Crystal & Case & Theory & Remark & Molecular adsorption energy (negative if bound) [eV] \\
\hline
amorphous SiO$_2$ surface with an OH density of 4.1 nm⁻² & MoCl5 adsorbed, lateral cell area: 1.45 nm² & rev-vdW-DF2//r2SCAN+rVV10 & not checked against measurements; one patch of a glass that a learned potential made; the slab has a lower form & -0.90 \\
TiN (100), bare & MoO2Cl2 adsorbed on a full inhibitor layer of 1,2,4-triazole (bound by triazole → C2H2N3* + ½ H2; 5.6 per nm²), lateral cell area: 1.78 nm² & rev-vdW-DF2//r2SCAN+rVV10 & not checked against measurements; its electronic state is in doubt & -0.84 \\
amorphous HfO2 with 6.7 OH per nm² & (cyclopentadienyl)tris(dimethylamido)hafnium adsorbed on a full inhibitor layer of trimethoxy(propyl)silane (bound by Si(nPr)(OMe)3 + H* → SiC5H13O2* + CH4O; 2.5 per nm²), less one molecule per cell,, 1.19 nm² cell & r2SCAN+rVV10 & not checked against measurements; one patch of a glass that a learned potential made & -1.06 \\
Mo(110) (clean surface) & MoCl5 adsorbed on a full inhibitor layer of trichloro(propyl)silane (bound by Si(nPr)Cl3 → SiC3H7* + 3 Cl*; 2.0 per nm²), lateral cell area: 1.54 nm² & r2SCAN+rVV10 & not checked against measurements; the inhibitors move aside, over an unknown barrier & -2.34 \\
(0001)-oriented 4H-SiC whose topmost Si atoms each carry one OH & Mo(CO)6 adsorbed, lateral cell area: 0.98 nm² & optB88-vdW//r2SCAN+rVV10 & not checked against measurements; on the hexagonally stacked one of this polytype's two terraces & -0.50 \\
Ru(0001) (clean surface) & (cyclopentadienyl)tris(dimethylamido)hafnium adsorbed on a full inhibitor layer of diethyl sulfide (bound by Et2S → C2H5S* + C2H5*; 2.5 per nm²), less one molecule per cell,, lateral cell area: 1.57 nm² & r2SCAN+rVV10 & not checked against measurements & -1.78 \\
amorphous TiO$_2$ surface with an OH density of 4.1 nm⁻² & H2O adsorbed on a full inhibitor layer of trimethoxy(propyl)silane (bound by Si(nPr)(OMe)3 + H* → SiC5H13O2* + CH4O; 2.0 per nm²), lateral cell area: 1.46 nm² & ωB97M-V//r2SCAN+rVV10 & r2SCAN+rVV10 missed its lab check on layers' densities and losses; one patch of a glass that a learned potential made; the reference surface relaxed to a lower form & -0.89 \\
amorphous Ta$_2$O$_5$ surface with an OH density of 4.7 nm⁻² & (cyclopentadienyl)tris(dimethylamido)hafnium adsorbed, lateral cell area: 1.27 nm² & optB88-vdW//r2SCAN+rVV10 & not checked against measurements; one patch of a glass that a learned potential made; the slab has a lower form & -2.04 \\